Pd₆Y₂B (space group Fm3̄m) was studied in BEEF-vdW, where its DOS within ~0.4 eV of E_F equals 0.414 states/eV per atom.